{"compound": "In-Ga-Zn oxide (amorphous, 5:1:3 metal atomic ratio)", "system": "O atom (bonded to 3 In; 3.15 Å from the defect) at interstitial H (charge +1; as a hydroxyl; nearest metals In at 2.6 Å, Zn at 2.6 Å, In at 2.6 Å, In at 2.6 Å and In at 2.7 Å)", "method": "LAK on r²SCAN geometries", "remark": "such values missed their lab check; a learned potential made the glass", "nuclear quadrupole coupling constant C_Q of ¹⁷O [MHz]": -2.42}
{"compound": "amorphous Al2O3 on amorphous InGaZnO4", "system": "Al atom (bonded to 3 O at 1.72 to 1.77 Å and 1 N at 1.87 Å; bonded to the added N; 0.5 Å into the amorphous Al2O3 from the interface) at an O vacancy with added NH (charge +2; 1.4 Å into the amorphous InGaZnO4 from the interface) in a stack", "method": "PBEsol ΔSCF on HSE06 geometries", "remark": "atoms' shifts narrowly missed their lab check; one small model of the interface; includes a wider rearrangement of the stack; the passivant doesn't stay bonded at the defect; the frozen core made Al's shifts 12% off in test molecules", "Al 2p core-level shift relative to the same atom in the defect-free structure [eV]": 0.55, "initial-state part of the defect-induced Al 2p BE shift (same atom, with vs. without the defect) [eV]": 0.63, "final-state contribution to the Al 2p core-level shift relative to the same atom without the defect [eV]": -0.08}
{"compound": "gaseous Mg(SH)2⁻", "system": "doublet, anion of: bis(sulfanyl)magnesium", "method": "ωB97X-D3(BJ)", "ZPE [eV]": 0.472, "lowest harmonic vibrational frequency [1/cm]": 94, "highest normal-mode frequency (harmonic) [1/cm]": 2747}
{"compound": "gas-phase oxidative addition Rh(acac)(cod) + NH3 → RhH(acac)(NH2)(cod)", "system": "acac: acetylacetonate, cod: 1,5-cyclooctadiene", "method": "ωB97M-V//ωB97X-D3(BJ)", "remark": "this method missed its lab check on transition metals' reaction enthalpies; a species has a lower, rearranged form", "ΔH_rxn at 298 K [kJ mol⁻¹]": 116.8, "free enthalpy of reaction ΔrG at 100 °C and 1 bar [kJ mol⁻¹]": 171.6, "free enthalpy of reaction ΔrG at 200 °C and 1 bar [kJ mol⁻¹]": 186.3, "free enthalpy of reaction ΔrG at 300 °C and 1 bar [kJ mol⁻¹]": 200.9, "free enthalpy of reaction ΔrG at 400 °C and 1 bar [kJ mol⁻¹]": 215.3}